1. the gas-phase dissociation SeMe(NiPr2)⁻ (in loosely held pieces) → Se(NiPr2) + CH3⁻: ωB97M-V//ωB97X-D3(BJ) (remark: not checked against measurements) dissociation energy at 0 K 2.27 eV
2. an N vacancy near the interface of Si3N4 on the polar faces of GaN, 1.4 Å into the GaN from interface 1, the Ga face, (0001), of GaN against Si3N4, at a site bonded to 4 Ga: HISS (remark: one site in one model; a lower state of another sort isn't counted; the same calculation in HSE06 missed its lab check) defect transition level (0/-1) above EV of GaN 3.72 eV